First-principles data

atomic N adsorbate on the NiAl(100) surface with Al termination
functional: rev-vdW-DF2
remark: this method missed its lab check
formation energy ΔE_f with respect to gaseous NH3 and H2: -0.67 eV

Re diffusion along the coincidence interface of Mo(001) with TiN(001), surface cell ratio 8:9, misorientation 45°, ε1 = -0.7% and ε2 = -0.7% in TiN
functional: r2SCAN
remark: this method missed its lab check; an idealized interface
substitutional Re energy relative to the most stable Re site there: 0.00 eV
E(Re_Mo + V_Mo pair) − E(most stable Re state there): 0.84 eV
energy of interstitial or interstitialcy Re above the most favourable Re configuration there: 2.11 eV

bare monoclinic HfO2(-111), reaction SiH2(NEt2)2 → SiH2(NEt2)* + NEt2* (dissociative adsorption), 1.31 nm² cell
functional: rev-vdW-DF2//r2SCAN+rVV10
remark: not checked against measurements
precursor-state adsorption energy before reaction (negative = bound): -1.40 eV
energy of reaction, from isolated reactants to product: -1.35 eV
energy of the product at the best site found, relative to the separated reactants: -1.97 eV

rutile (TiO2), Ga_Ti defect, N↑ − N↓ equivalent to 2 μB at q = +1 and 1 μB at q = 0
functional: HSE06
remark: depends on the cell's size
mass-weighted displacement ΔQ between charge states +1 and 0: 3.36 amu^½ Å
largest atom displacement on changing charge state, +1/0: 0.24 angstrom

ZrO2:(Sc,H) in the polar Pca2₁ phase, 6.25% cation-site Sc and 3.12% anion-site H, unstressed, disorder represented by a single Zr30Sc2O62H2 quasirandom cell
functional: r2SCAN
remark: not checked against measurements
theoretical electronic band gap (counting any defect levels): 4.34 eV

NH2 on the rutile SnO2 (110) surface, bare, non-dissociative adsorption, θ = 0.78 nm⁻²
functional: rev-vdW-DF2//r2SCAN+rVV10
remark: not checked against measurements; depends on the slab's thickness
adsorption energy E_ads (negative = exothermic): -1.51 eV

ligand redistribution MoI4(g) + BCl3(g) → MoClI3(g) + BCl2I(g)
functional: transition-state theory with Eckart tunneling on PW6B95-D3(BJ)//ωB97X-D3(BJ)
remark: not checked against measurements
log10 k at 100 °C (high-pressure limit, k in cm³ molecule⁻¹ s⁻¹): -19.7
log10 k at 200 °C (high-pressure limit, k in cm³ molecule⁻¹ s⁻¹): -18.5
log10 k at 300 °C (high-pressure limit, k in cm³ molecule⁻¹ s⁻¹): -17.8
log10 k at 400 °C (high-pressure limit, k in cm³ molecule⁻¹ s⁻¹): -17.2

monoclinic ZrO2 (#14), (Ga_Zr + N_O) complex, charge +3, at a 3-fold site of O, C1 symmetry, local vibrational mode: the 2nd highest of 2, mainly a stretch of O-N
functional: PBEsol at r2SCAN's lattice
remark: its lab check passed, but had no case like this
harm. freq.: 999 1/cm